Calculated properties

C5H12Br3Cu2N in P-1
functional: r2SCAN+rVV10
G: 6.4 GPa
Young's modulus E: 16.8 GPa
negative ratio of transverse to axial strain: 0.32
calculated density: 2.93 g cm⁻³
K: 14.9 GPa
elastic anisotropy index Aᵁ: 0.98

Ti2VGa in P4/mmm
functional: DFT-r2SCAN
G: 44.4 GPa
Young's modulus E: 119 GPa
negative ratio of transverse to axial strain: 0.35
calculated density: 5.75 g cm⁻³
K: 130 GPa
elastic anisotropy index Aᵁ: 3.2

Mg2Zn3 in Cmce
functional: DFT-r2SCAN
G: 39.0 GPa
Young's modulus E: 97.1 GPa
negative ratio of transverse to axial strain: 0.25
calculated density: 4.64 g cm⁻³
K: 63.4 GPa
elastic anisotropy index Aᵁ: 0.49

ScTiCu4 in P4/mmm
functional: DFT-r2SCAN
G: 51.7 GPa
Young's modulus E: 137 GPa
negative ratio of transverse to axial strain: 0.33
calculated density: 6.88 g cm⁻³
K: 131 GPa
elastic anisotropy index Aᵁ: 3.5

Ta2PtC in R-3m
functional: DFT-r2SCAN
G: 82.7 GPa
Young's modulus E: 225 GPa
negative ratio of transverse to axial strain: 0.36
calculated density: 16.7 g cm⁻³
K: 267 GPa
elastic anisotropy index Aᵁ: 2.1

Ta2MoFe in Fm-3m
functional: DFT-r2SCAN
G: 108 GPa
Young's modulus E: 278 GPa
negative ratio of transverse to axial strain: 0.29
calculated density: 13.8 g cm⁻³
K: 220 GPa
elastic anisotropy index Aᵁ: 0.24

CdVO3 in Pnma
functional: r2SCAN+U
G: 34.2 GPa
Young's modulus E: 91.6 GPa
negative ratio of transverse to axial strain: 0.34
calculated density: 5.22 g cm⁻³
K: 88.8 GPa
elastic anisotropy index Aᵁ: 0.34

Cr2TiSe4 in Cm
functional: DFT-r2SCAN
G: 35.8 GPa
Young's modulus E: 91.2 GPa
negative ratio of transverse to axial strain: 0.27
calculated density: 5.46 g cm⁻³
K: 67.0 GPa
elastic anisotropy index Aᵁ: 0.15

DyFe4Al8 in I4/mmm
functional: DFT-r2SCAN
G: 89.4 GPa
Young's modulus E: 215 GPa
negative ratio of transverse to axial strain: 0.20
calculated density: 5.27 g cm⁻³
K: 119 GPa
elastic anisotropy index Aᵁ: 0.28

SrNi2F6 in P-31m
functional: r2SCAN+U
G: 28.8 GPa
Young's modulus E: 77.1 GPa
negative ratio of transverse to axial strain: 0.34
calculated density: 4.24 g cm⁻³
K: 77.9 GPa
elastic anisotropy index Aᵁ: 1.1

CuAl3Se5 in P1
functional: DFT-r2SCAN
G: 27.6 GPa
Young's modulus E: 68.8 GPa
negative ratio of transverse to axial strain: 0.25
calculated density: 4.25 g cm⁻³
K: 45.5 GPa
elastic anisotropy index Aᵁ: 0.82

La2MnGa6 in Fm-3m
functional: DFT-r2SCAN
G: 44.7 GPa
Young's modulus E: 111 GPa
negative ratio of transverse to axial strain: 0.24
calculated density: 6.78 g cm⁻³
K: 70.1 GPa
elastic anisotropy index Aᵁ: 0.21

Ti5Si in R32
functional: DFT-r2SCAN
G: 51.8 GPa
Young's modulus E: 137 GPa
negative ratio of transverse to axial strain: 0.32
calculated density: 4.58 g cm⁻³
K: 128 GPa
elastic anisotropy index Aᵁ: 2.0

SrLaBi in I4/mmm
functional: r2SCAN+rVV10
G: 24.5 GPa
Young's modulus E: 59.8 GPa
negative ratio of transverse to axial strain: 0.22
calculated density: 6.68 g cm⁻³
K: 35.1 GPa
elastic anisotropy index Aᵁ: 0.12

Al2Se2S in I41md
functional: r2SCAN+rVV10
G: 15.2 GPa
Young's modulus E: 39.4 GPa
negative ratio of transverse to axial strain: 0.29
calculated density: 3.02 g cm⁻³
K: 30.4 GPa
elastic anisotropy index Aᵁ: 5.7

V2Fe3Ni4 in C2/m
functional: DFT-r2SCAN
G: 81.6 GPa
Young's modulus E: 213 GPa
negative ratio of transverse to axial strain: 0.30
calculated density: 8.10 g cm⁻³
K: 182 GPa
elastic anisotropy index Aᵁ: 2.4

RbNa7Co2O6 in C2/m
functional: r2SCAN+U
G: 22.0 GPa
Young's modulus E: 57.7 GPa
negative ratio of transverse to axial strain: 0.31
calculated density: 3.06 g cm⁻³
K: 50.6 GPa
elastic anisotropy index Aᵁ: 0.96

CaLaCoNbO6 in Pc
functional: r2SCAN+U
G: 67.5 GPa
Young's modulus E: 177 GPa
negative ratio of transverse to axial strain: 0.31
calculated density: 5.71 g cm⁻³
K: 158 GPa
elastic anisotropy index Aᵁ: 0.14

Ba3CaBi2O9 in P-3m1
functional: DFT-r2SCAN
G: 67.4 GPa
Young's modulus E: 168 GPa
negative ratio of transverse to axial strain: 0.25
calculated density: 7.09 g cm⁻³
K: 111 GPa
elastic anisotropy index Aᵁ: 0.11

La2Pt3AuAl4 in P-4m2
functional: DFT-r2SCAN
G: 22.9 GPa
Young's modulus E: 64.7 GPa
negative ratio of transverse to axial strain: 0.41
calculated density: 9.76 g cm⁻³
K: 119 GPa
elastic anisotropy index Aᵁ: 3.5

V2MoRu in P4/mmm
functional: DFT-r2SCAN
G: 120 GPa
Young's modulus E: 312 GPa
negative ratio of transverse to axial strain: 0.30
calculated density: 9.01 g cm⁻³
K: 258 GPa
elastic anisotropy index Aᵁ: 0.38

Ba2Sb2O7 in Imma
functional: DFT-r2SCAN
G: 76.3 GPa
Young's modulus E: 193 GPa
negative ratio of transverse to axial strain: 0.27
calculated density: 6.42 g cm⁻³
K: 139 GPa
elastic anisotropy index Aᵁ: 0.21

SrIrSn in C2/m
functional: DFT-r2SCAN
G: 25.9 GPa
Young's modulus E: 66.8 GPa
negative ratio of transverse to axial strain: 0.29
calculated density: 8.35 g cm⁻³
K: 51.4 GPa
elastic anisotropy index Aᵁ: 1.3

Sc2Fe2GeSiC in Cm
functional: DFT-r2SCAN
G: 73.3 GPa
Young's modulus E: 184 GPa
negative ratio of transverse to axial strain: 0.26
calculated density: 5.19 g cm⁻³
K: 125 GPa
elastic anisotropy index Aᵁ: 0.75